Simulation summary

O12 S3 Sc2(10-14) surface (R-3c, No. 167), ScO₂-terminated, with O beneath, from the bulk band edges by HSE06 -> ionization potential 8.49 eV
F6 Ga1 In1 Ni1(11-20) surface (P312, No. 149), F-terminated, with F and F beneath, from the bulk band edges by r²SCAN+U -> ionization potential 6.62 eV
Cd3 Mg1 Te4(1 1 0) surface (I-42m, No. 121), MgCdTe₂-terminated, with Cd₂Te₂ beneath, from the bulk band edges by HSE06 -> ionization potential 5.89 eV
Dy2O3 (P-3m1), (0001) surface, ending in O over Dy, from the bulk band edges by HSE06 (remark: 4f levels left out) -> ionization potential 7.15 eV